Simulation summary

Within PBE0@PBE, TlAlPAs (space group P3m1, trigonal) is found to have a calculated minimum direct band gap of 1.344 eV.

Within r²SCAN+rVV10, a neutral interstitial H atom in Hf3SSe5 (space group P3m1, trigonal) (36-atom supercell, referenced to the pure elements) (remark: doubtful: it includes the strain energy of another functional's geometry) is found to have a defect formation enthalpy ΔHf of 1.01 eV.

Within DFT (PBEsol), ordered K2Sn0.75Si0.25O3 (space group Pm, monoclinic) (remark: doubtful: the cell and its end members may not have kept one structure) is found to have a mixing enthalpy with respect to Pnma K2SnO3 and Pnma K2SiO3 of 25.74 meV/atom.

Within DFT (PBE), MgPb4Se3Te2 (space group Cm) is found to have a ΔHf of -0.58 eV/atom.

N substituting for O (next to 4 La) in La2Zr2O7 (space group Fd-3m) (1 in 28) was studied in DFT (PBE), where its calculated largest eigenvalue gap in the neighborhood of the Fermi level equals 3.711 eV and its calculated gap between the highest occupied and lowest unoccupied levels equals 0.000 eV.

A sheet of PbF4 (space group I4/mmm) (2 layers) was studied in PBE+D3(BJ), where its calculated E_gap equals 2.35 eV.

Within DFT (PBEsol), F incorporated on the O sublattice (next to 4 Be) in Be3ZnO4 (space group Amm2, orthorhombic) (site fraction 1/16) (remark: doubtful: it includes the strain energy of another functional's geometry) is found to have a substitutional energy of 2.18 eV.

The (001) surface of rutile-type CaBr2 (space group P42/mnm) (11.0 Å film) was studied in DFT (r2SCAN), where its E_vac − E_CBM equals 1.69 eV.